Calculated properties

θ-Al2Cu (I4/mcm), Sb substituting for Al, 25% Sb; r2SCAN; DOS within ~0.4 eV of EF 0.291 states/eV per atom
NbMn₄P₂ (001) surface (P4₂/mnm), film 7.2 angstroms in thickness; r2SCAN+rVV10; calculated VBM–CBM gap 0.0 eV
WMoSSe3 (Pmc21); r2SCAN+D3(BJ); CBM effective mass 0.71 m0
Ga5AlSb6 (Pm), neutral Al-on-Ga antisite (site 4 of 5), 24-atom cell, from the pure elements; r2SCAN+SOC (remark: doubtful: it includes the strain energy of another functional's geometry); defect formation enthalpy ΔHf -0.1 eV
Ni6PtGe4 (P3m1), In substituting for Ge (site 1 of 4), 1 in 12; HISS; DOS within ~0.4 eV of EF 0.279 states/eV per atom
Rb₂FeI₄ (P2₁), neutral Rb-site vacancy (V_Rb) (7-fold site), supercell size: 28 atoms, reference: pure elements; MACE-MPA-0 (machine-learned potential); defect formation enthalpy ΔHf 2.1 eV
Cs₂WOBr₂Cl₃ (Fmm2); PBEsol (remark: doubtful: the average over energy may be far from the value at the Fermi level itself, and can even change the other way); DOS within ~0.4 eV of EF 0.278 states/eV per atom
Bi₂O₂BrI, neutral Bi-site vacancy (V_Bi) (site 1 of 2) in a sheet, simulation box of 24 atoms; r2SCAN+D4 (remark: doubtful: the moment doesn't fit the electron count, so bands are partly filled on this k-mesh); net spin magnetization integrated over the cell 0.660 μ_B; maximum spin magnetic moment on a single atom 0.171 μ_B
Rb4CuSi2O7 (P-1), neutral O interstitial, 28-atom cell; PBEsol; net spin magnetization integrated over the cell 2 μ_B; maximum spin magnetic moment on a single atom 0.549 μ_B
MnFe₂Si (Fm3̄m), Co-for-Fe substitution (Co_Fe), 1 out of 16; MS-PBEl (remark: doubtful); DOS within ~0.4 eV of EF 0.625 states/eV per atom; spin polarization near EF 96.28 %; net spin magnetization integrated over the cell 25 μ_B; maximum spin magnetic moment on a single atom 2.652 μ_B
L12 Ni₃Sn (Pm3̄m), Lu-for-Sn substitution (Lu_Sn), 1 out of 8; PBEsol; ΔE_sub -0.2 eV
Ti₃V₂Mo (Cmmm); r2SCAN+SOC (remark: not the ground state; doubtful); DOS within ~0.4 eV of EF 1.454 states/eV per atom
HfO₂ (Pca2₁), Y-for-Hf substitution (Y_Hf), 12.5% Y substitution; r2SCAN; unit-cell edge length a 5.241 angstrom; b-axis length 5.105 angstrom; lattice constant c 5.128 angstrom; average nearest-neighbor distance at the 7-coordinate dopant site 2.293 angstrom; change in average atomic volume 2.745 %
SnPt₂O₆ (C2/m); mTASK (remark: doubtful); hole eff. mass (directional harmonic avg.) 2.257 m0
Fe₃PtNi₄ (R3̄m), neutral antisite Fe on the Pt sublattice (Fe_Pt), supercell size: 32 atoms, reference: pure elements; PBEsol; defect formation enthalpy ΔHf 0.6 eV
Tl2MnCl2Br4 (I4/mmm), (101) surface, 11.4 Å film; PBEsol+DMFT; largest long-lived d-shell local moment in the paramagnetic state 3.336 μ_B; largest instantaneous d-shell magnetic moment 3.542 μ_B